ZnSe, Se-on-Zn antisite, charge 0, atom: Se with 3 Se at 2.56 Å, part of the defect | r²SCAN | Se Bader charge q (ground state): 0.11 e | Δq_Bader(Se) relative to the pristine bulk: 0.91 e